Calculated properties

Formula	Symmetry	System	Functional	Surface formation energy [J m⁻²]
Zr3C	R-3m	(10-14) surface	r²SCAN	1.7